First-principles data

GGA-PBEsol gives the band of the antisymmetric deformation of CH3 bonded to N (8 modes per cell) at the reacting site after the step Hf-O-H* + SiH(NMe2)3 → Hf-O-SiH(NMe2)2* + HNMe2 (earlier: HfCl4 binds at O-H and loses Cl as HCl, then H2O replaces the grafted group's Cl with OH, releasing HCl (three times)) on hydroxylated α-cristobalite SiO2(101) (single silanols, 4.9 OH/nm²) (1.6 nm² supercell) (remark: not checked against measurements; the product may have lower forms; rough, from few k-points) an infrared intensity per cell, sum of the two in-plane polarizations of 96 km/mol.

rev-vdW-DF2 predicts that the band of the antisymmetric deformation of CH3 bonded to Si (6 modes per cell) at the reacting site after the step N-H* + SiMe3(NMe2) → N-SiMe3* + HNMe2 on amorphous Si3N4 with 4.3 NH2 and 4.3 NH per nm² (1.2 nm² cell) (remark: not checked against measurements; one small patch, and a learned potential made the glass; the product may have lower forms) has an IR intensity per cell with the field normal to the surface of 4.8 km/mol.

r2SCAN+rVV10 gives the band of the Si-H stretch of SiH bonded to three Si (3 modes per cell) beside the reacting site before the step SiHCl3(g) → SiHCl2* + Cl* (at two bonded surface atoms (bare Si and bare Si)) on otherwise H-terminated Si(110) (1.3 nm² supercell) (remark: not checked against measurements) an IR intensity per cell with the field normal to the surface of 26 km/mol.

GGA-PBEsol predicts that the band of the antisymmetric Hf-O stretch of OH bonded to two Hf (3 modes per cell) at the reacting site before the step O-H* + (O)2HfCl2* → (O)3HfCl* + HCl (earlier: HfCl4 binds at O-H and loses Cl as HCl, then the grafted group loses Cl as HCl to another O-H; one surface proton had also moved) on hydroxylated m-HfO2(001) surface at a bridging OH coverage of 7.6 nm⁻² (1.1 nm² supercell) (remark: not checked against measurements; less sure, as it couples to atoms that were held) has an IR intensity per cell with the field normal to the surface of 21 km/mol.